At the r²SCAN level, ZnAuMgSc in #216 (remark: metallic, and in good metals electrons carry most of the heat) shows a Pugh ratio (K/G) of 2.33, a longitudinal wave speed cL of 4.30 km s⁻¹, a transverse speed of sound of 2.24 km s⁻¹, a mean sound velocity vm of 2.51 km s⁻¹, a ΘD of 286 K and a theoretical minimum κL of 0.72 W m-1 K-1.
At the r²SCAN level, Au2MgCa2 in #12 shows an unscreened intraband plasma energy of 4.18 eV, a smallest eigenvalue of the unscreened plasma frequency tensor of 3.97 eV, a lowest plasmon energy ħω_pl of 8.93 eV, a localized surface plasmon resonance quality factor −ε1/ε2 at 633 nm of 1.4, an opaque-surface solar absorptance α_sol of 26 % and a daylight transmittance of a 10 nm film of 43 %.